First-principles data

Formula  Space group  Case  Functional  Remark  Result
V3PN  Cmcm  neutral V vacancy, site 8f at 0 0.37 0.05, V-rich  r2SCAN  -  defect formation energy without geometry optimisation 2.09 eV; ΔM_tot 0.0 μ_B
olivine-type magnesium thioaluminate  -  antisite sulfur on the aluminum sublattice, Wyckoff position 4c at (0.41, 0.25, 0.91), growth conditions giving the defect its lowest formation energy  r²SCAN with HSE06 band edges  -  E_form at the VBM (q = +3) 0.02 eV; E_form at the VBM (q = +2) 0.19 eV; E_form at the VBM (q = +1) 0.47 eV; E_form at the VBM (q = 0) 1.88 eV; E_form at the VBM (q = -1) 3.95 eV
Al₃SmPb₂O₈  Pn3̄m, cubic  bismuth-on-lead substitution  r²SCAN with HSE06 band edges  further charges may be stable; The perfect crystal gains by a distortion that a defect or a carrier set off in another calculation, so it is probably unstable at 0 K, and these numbers are for the undistorted form; 4f levels left out  (+/0) defect level above the top of the valence band 3.19 eV; (+/0) defect level below the bottom of the conduction band 0.88 eV; (0/−) defect level above the top of the valence band 3.34 eV; (0/−) defect level below the bottom of the conduction band 0.73 eV
MoSc₃O₇  C222₁, orthorhombic  neutral molybdenum vacancy defect, Mo-rich  r²SCAN+U  Another defect let the crystal relax to a form that is 12 meV per atom lower, so the crystal is unstable at 0 K  E_f 4.89 eV
MgCa₂Li₄Si₂N₆  C2/m, monoclinic  sodium-on-calcium substitution  r²SCAN with HSE06 band edges  further charges may be stable  no-phonon line energy for electron trapping by the defect in charge state 0 3.73 eV; Franck-Condon shift dFC for capture of an electron by a center of charge 0 0.84 eV; mean phonon energy of the q → q − 1 electron-capture transition with q = 0 70 meV; lower bound on the HR factor for electron capture at charge 0 12.0; classical barrier for electron capture by multiphonon emission at a center of charge 0 2.47 eV; luminescence band maximum for radiative capture of an electron by the defect with charge 0 2.89 eV
RbSb₂Po₄  P1̄, triclinic  antimony vacancy defect, Wyckoff position 2i (0.15, 0.2, 0.53)  r²SCAN+rVV10 with HSE06 band edges  further charges may be stable  (0/−) defect level above the top of the valence band 0.00 eV; (0/−) defect level below the bottom of the conduction band 0.51 eV; (−/3−) defect level above the top of the valence band 0.49 eV; (−/3−) defect level below the bottom of the conduction band 0.02 eV
SbOF₃  P1̄, triclinic  antisite fluorine on the oxygen sublattice, 2i, frac. coords. 0.03 0.77 0.68, atomic μ fixed by the host's decomposition phases  r²SCAN+rVV10 with HSE06 band edges  -  E_form at the VBM (q = +1) -2.15 eV; E_form at the VBM (q = 0) 1.58 eV; E_form at the VBM (q = -1) 4.86 eV
Cu₂SrS₂  Pnma, orthorhombic  (210) face, terminated by Cu over Cu and Sr, from the bulk band edges  HSE06  -  EA 2.56 eV